DFT results

DFT (r2SCAN) predicts that BaNb<sub>4</sub>O<sub>5</sub>F (No. 123) has a mean Bader charge on barium atoms of 1.64 e, a mean Bader charge on niobium atoms of 1.45 e, a mean Bader charge on oxygen atoms of -1.32 e and a mean Bader charge on fluorine atoms of -0.83 e. r2SCAN+U predicts that Bi2FeHfO6 (P21/c) has a mean Bader charge on bismuth atoms of 1.93 e, a mean Bader charge on iron atoms of 1.48 e, a mean Bader charge on hafnium atoms of 2.67 e and a mean Bader charge on oxygen atoms of -1.33 e. r2SCAN+U predicts that CuCrV4O12 (C2) has a mean Bader charge on copper atoms of 1.08 e, a mean Bader charge on chromium atoms of 1.97 e, a mean Bader charge on vanadium atoms of 2.30 e and a mean Bader charge on oxygen atoms of -1.02 e. r2SCAN+U+rVV10 predicts that KTlCoCl4 (P21/m) has a mean Bader charge on potassium atoms of 0.88 e, a mean Bader charge on thallium atoms of 0.75 e, a mean Bader charge on cobalt atoms of 1.19 e and a mean Bader charge on chlorine atoms of -0.71 e. DFT (r2SCAN) predicts that Cs<sub>4</sub>Pa<sub>3</sub>UO<sub>12</sub> (No. 229) has a mean Bader charge on cesium atoms of 0.82 e, a mean Bader charge on protactinium atoms of 2.95 e, a mean Bader charge on uranium atoms of 2.80 e and a mean Bader charge on oxygen atoms of -1.25 e. DFT (r2SCAN) predicts that Na<sub>2</sub>Yb<sub>2</sub>B<sub>2</sub>TeO<sub>10</sub> (No. 14) has a mean Bader charge on sodium atoms of 0.89 e, a mean Bader charge on ytterbium atoms of 2.23 e, a mean Bader charge on boron atoms of 2.41 e, a mean Bader charge on tellurium atoms of 3.43 e and a mean Bader charge on oxygen atoms of -1.45 e. DFT (r2SCAN) gives VMoGaC (No. 164) a mean Bader charge on vanadium atoms of 1.24 e, a mean Bader charge on molybdenum atoms of 0.80 e, a mean Bader charge on gallium atoms of -0.41 e and a mean Bader charge on carbon atoms of -1.62 e. DFT (r2SCAN) predicts that LaNi<sub>2</sub>Zn<sub>4</sub> (No. 136) has a mean Bader charge on lanthanum atoms of 1.40 e, a mean Bader charge on nickel atoms of -0.62 e and a mean Bader charge on zinc atoms of -0.04 e. DFT (r2SCAN) predicts that Mn7ZnN2 (P4/mmm) has a mean Bader charge on manganese atoms of 0.54 e, a mean Bader charge on zinc atoms of -0.49 e and a mean Bader charge on nitrogen atoms of -1.66 e. r2SCAN+U predicts that RbNiTc<sub>2</sub>O<sub>8</sub> (No. 12) has a mean Bader charge on rubidium atoms of 0.91 e, a mean Bader charge on nickel atoms of 1.42 e, a mean Bader charge on technetium atoms of 2.50 e and a mean Bader charge on oxygen atoms of -0.92 e. DFT (r2SCAN) predicts that EuPO<sub>4</sub> (No. 14) has a mean Bader charge on europium atoms of 2.23 e, a mean Bader charge on phosphorus atoms of 3.88 e and a mean Bader charge on oxygen atoms of -1.53 e. r2SCAN+rVV10 gives Cs<sub>6</sub>ReP<sub>4</sub> (No. 186) a mean Bader charge on cesium atoms of 0.66 e, a mean Bader charge on rhenium atoms of 0.52 e and a mean Bader charge on phosphorus atoms of -1.10 e. r2SCAN+U+rVV10 gives NaTlMnBr<sub>4</sub> (No. 11) a mean Bader charge on sodium atoms of 0.89 e, a mean Bader charge on thallium atoms of 0.72 e, a mean Bader charge on manganese atoms of 1.28 e and a mean Bader charge on bromine atoms of -0.72 e. DFT (r2SCAN) gives Ho<sub>2</sub>ReC<sub>2</sub> (No. 62) a mean Bader charge on holmium atoms of 1.64 e, a mean Bader charge on rhenium atoms of 0.09 e and a mean Bader charge on carbon atoms of -1.68 e. DFT (r2SCAN) predicts that MnPt<sub>12</sub>Cu<sub>3</sub> (No. 123) has a mean Bader charge on manganese atoms of 1.14 e, a mean Bader charge on platinum atoms of -0.22 e and a mean Bader charge on copper atoms of 0.51 e. DFT (r2SCAN) predicts that YScGe (No. 189) has a mean Bader charge on yttrium atoms of 1.41 e, a mean Bader charge on scandium atoms of 1.18 e and a mean Bader charge on germanium atoms of -2.59 e.